TaNiTe2 [Pmna] was studied in r2SCAN+rVV10, where its formation enthalpy equals -0.42 eV atom⁻¹.
the cadmium beryllium sulfide Cd3BeS4 [I-42m] was studied in r2SCAN+rVV10, where its formation enthalpy equals -0.87 eV atom⁻¹.